Simulation summary

compound & method & remark & result \\
\hline
cubic YPt3(100) on a tetragonal Ba3In2O6(001) substrate & r²SCAN+rVV10 with HSE06 band edges & this method failed a lab check: a barrier's change between two metals on one substrate & barrier height ΦBn -0.385 eV; barrier height ΦBp 2.50 eV \\
orthorhombic CuTe(001) on an orthorhombic Ca3VN3(010) substrate, coincidence cell 2 & r²SCAN+rVV10 with HSE06 band edges & this method failed a lab check: a barrier's change between two metals on one substrate & barrier height ΦBn 1.41 eV; barrier height ΦBp 0.495 eV \\
Cmcm YSi(001) on Pnma YScO3(001) & r²SCAN+rVV10 with HSE06 band edges & this method failed a lab check: a barrier's change between two metals on one substrate & barrier height ΦBn 2.33 eV; barrier height ΦBp 3.97 eV \\
TiSi/CdSe(0001) interface & r²SCAN with HSE06 band edges & this method failed a lab check: a barrier's change between two contacts on one III–V crystal; this method failed a lab check: a barrier's change between two nitrides or other such compounds on Si or Ge & barrier height ΦBn -0.331 eV; barrier height ΦBp 1.75 eV \\
1L WS2 on a Mg(0001) electrode & r²SCAN+rVV10 with HSE06 band edges & this method failed a lab check: a barrier's change between two contacts, against spectra & barrier height ΦBn 0.468 eV; barrier height ΦBp 1.60 eV \\
fcc Al(100) on a tetragonal CuGaTe2(103) substrate, coincidence cell 3 & r²SCAN+rVV10 with HSE06 band edges & this method failed a lab check: a barrier's change between two metals on one substrate & barrier height ΦBn 0.716 eV; barrier height ΦBp 0.484 eV \\
monolayer MoSe2 on Td-WTe2 & r²SCAN+rVV10 with HSE06 band edges & this method failed a lab check: a barrier's change between two contacts, against spectra & barrier height ΦBn 0.855 eV; barrier height ΦBp 0.950 eV \\
1L PtSe2 on a Ru(0001) electrode & r²SCAN+rVV10 with HSE06 band edges & this method failed a lab check: a barrier's change between two contacts, against spectra & barrier height ΦBn 1.14 eV; barrier height ΦBp 0.606 eV \\
Ga(010) on an AlF3(10−10) (rhombohedral trifluoride type) substrate & r²SCAN+rVV10 with HSE06 band edges & - & barrier height ΦBn 2.24 eV \\
cubic YP(100) on an orthorhombic Ag2GeO3(001) substrate & r²SCAN+rVV10 with HSE06 band edges & this method failed a lab check: a barrier's change between two metals on one substrate & barrier height ΦBn 0.0165 eV; barrier height ΦBp 1.22 eV \\
orthorhombic Cu3Sn(001) on a β-ThCl4(101) substrate & r²SCAN+rVV10 with HSE06 band edges & this method failed a lab check: a barrier's change between two metals on one substrate & barrier height ΦBn 1.70 eV; barrier height ΦBp 3.38 eV \\
orthorhombic ScSi(111) on a fluorite CaF2(110) substrate, coincidence cell 4 & r²SCAN+rVV10 with HSE06 band edges & this method failed a lab check: a barrier's change between two metals on one substrate & barrier height ΦBn 2.67 eV; barrier height ΦBp 6.82 eV \\
orthorhombic Ni2Ge(001) on a γ-Sr2GeSe4(010) substrate & r²SCAN+rVV10 with HSE06 band edges & this method failed a lab check: a barrier's change between two metals on one substrate & barrier height ΦBn 0.860 eV; barrier height ΦBp 1.77 eV \\
monoclinic NbSe3(10-2) on a rhombohedral RbNdS2(0001) substrate & r²SCAN+rVV10 with HSE06 band edges & this method failed a lab check: a barrier's change between two metals on one substrate; 4f levels left out & barrier height ΦBn 2.78 eV; barrier height ΦBp 0.292 eV \\
hexagonal C(0001) on a trigonal AlPO4(0001) substrate & r²SCAN+rVV10 with HSE06 band edges & this method failed a lab check: a barrier's change between two metals on one substrate & barrier height ΦBn 1.19 eV; barrier height ΦBp 6.65 eV \\
fcc Pt(100) on a monoclinic MgGeO3(110) substrate & r²SCAN+rVV10 with HSE06 band edges & this method failed a lab check: a barrier's change between two metals on one substrate & barrier height ΦBn 1.28 eV; barrier height ΦBp 3.30 eV \\
δ-NbN(100) on a cubic BaS(100) substrate & r²SCAN+rVV10 with HSE06 band edges & this method failed a lab check: a barrier's change between two metals on one substrate & barrier height ΦBn 0.241 eV; barrier height ΦBp 2.82 eV \\
fcc Au(100) on an orthorhombic SrCaSi(001) substrate, coincidence cell 4 & r²SCAN+rVV10 with HSE06 band edges & this method failed a lab check: a barrier's change between two metals on one substrate & barrier height ΦBn 0.409 eV; barrier height ΦBp 0.433 eV \\
fcc Pb(100) on a tetragonal SmSF(001) substrate & r²SCAN+rVV10 with HSE06 band edges & this method failed a lab check: a barrier's change between two metals on one substrate; 4f levels left out & barrier height ΦBn -0.0718 eV; barrier height ΦBp 2.11 eV \\
P6/mmm NbB2(10-11) on P4mm PbTiO3(100) & r²SCAN+rVV10 with HSE06 band edges & this method failed a lab check: a barrier's change between two metals on one substrate & barrier height ΦBn 0.665 eV; barrier height ΦBp 2.19 eV \\
tetragonal YSi2(001) on a fluorite CaF2(110) substrate, coincidence cell 2 & r²SCAN+rVV10 with HSE06 band edges & this method failed a lab check: a barrier's change between two metals on one substrate & barrier height ΦBn 3.76 eV; barrier height ΦBp 5.73 eV \\
cubic AuZn(100) on a tetragonal Ba2HfS4(001) substrate & r²SCAN+rVV10 with HSE06 band edges & this method failed a lab check: a barrier's change between two metals on one substrate & barrier height ΦBn -0.365 eV; barrier height ΦBp 1.99 eV \\
L10 MnPt(110) on an orthorhombic Ba2ZnSb2(011) substrate & r²SCAN+rVV10 with HSE06 band edges & this method failed a lab check: a barrier's change between two metals on one substrate & barrier height ΦBn 0.0978 eV; barrier height ΦBp 0.517 eV \\
Fd-3m YIr2(100) on P63mc GaN(11-20) & r²SCAN+rVV10 with HSE06 band edges & this method failed a lab check: a barrier's change between two metals on one substrate & barrier height ΦBn 1.23 eV; barrier height ΦBp 1.97 eV \\
bcc Ta(110) on a cubic Sc2O3(110) substrate, coincidence cell 2 & r²SCAN+rVV10 with HSE06 band edges & this method failed a lab check: a barrier's change between two metals on one substrate & barrier height ΦBn 1.25 eV; barrier height ΦBp 4.43 eV \\
Pm-3m ScAl3(110) on Pnma YScO3(001) & r²SCAN+rVV10 with HSE06 band edges & this method failed a lab check: a barrier's change between two metals on one substrate & barrier height ΦBn 3.07 eV; barrier height ΦBp 3.23 eV \\
orthorhombic Hf3AlN(001) on a cubic CdS(110) substrate & r²SCAN+rVV10 with HSE06 band edges & this method failed a lab check: a barrier's change between two metals on one substrate & barrier height ΦBn 0.0796 eV; barrier height ΦBp 2.03 eV \\
C2/m Pt3Si(110) on C2/c ZnSiO3(110) & r²SCAN+rVV10 with HSE06 band edges & this method failed a lab check: a barrier's change between two metals on one substrate & barrier height ΦBn 2.45 eV; barrier height ΦBp 3.10 eV \\
fcc Cu(111) on a cubic K2O(111) substrate, coincidence cell 2 & r²SCAN+rVV10 with HSE06 band edges & this method failed a lab check: a barrier's change between two metals on one substrate & barrier height ΦBn 2.57 eV; barrier height ΦBp 0.647 eV \\
cubic BaMoO3(111) on a trigonal Ho2O2Se(0001) substrate & r²SCAN+rVV10 with HSE06 band edges & this method failed a lab check: a barrier's change between two metals on one substrate; 4f levels left out & barrier height ΦBn 1.20 eV; barrier height ΦBp 1.76 eV \\
tetragonal MoO2(001) on a rhombohedral InSe(0001) substrate & r²SCAN+rVV10 with HSE06 band edges & this method failed a lab check: a barrier's change between two metals on one substrate & barrier height ΦBn -0.251 eV; barrier height ΦBp 1.37 eV \\
Fm-3m Au(111) on P-421m BaS3(101), fit 2 & r²SCAN+rVV10 with HSE06 band edges & this method failed a lab check: a barrier's change between two metals on one substrate & barrier height ΦBn 1.31 eV; barrier height ΦBp 1.14 eV \\